compound & case & functional & remark & result \\
\hline
β-Si₃N₄(0001) slab with 6.0 Si–H groups and 6.0 NH groups per nm² & recoil ejection of H from the surface, individual trajectory of hydrogen recoiling perpendicularly outward from 0.37 Å below the slab's highest atom, initial kinetic energy 5.23 eV, 1 H–N bond to the surface, 0 K, 1.50 nm² cell & r²SCAN molecular dynamics & - & kinetic energy of the H along the normal (at 1.84 fs) 3.11 eV; kinetic energy of the H along the normal (at 4.6 fs) 0.88 eV; kinetic energy of the H along the normal (at 10.62 fs) 0.23 eV; kinetic energy of the H along the normal (at 18.39 fs) 0.22 eV; kinetic energy of the H along the normal (at 26.32 fs) 0.21 eV; kinetic energy of the H along the normal (at 34.43 fs) 0.20 eV \\
gaseous TaCl4(NHtBu) & name: (tert-butylamido)tetrachlorotantalum & binary-encounter-Bethe (BEB) theory on G0W0 levels//ωB97X-D3(BJ) & not checked against measurements & peak total electron-impact ionization cross section 32.0 Å²; electron energy at the peak of the ionization cross section 71 eV \\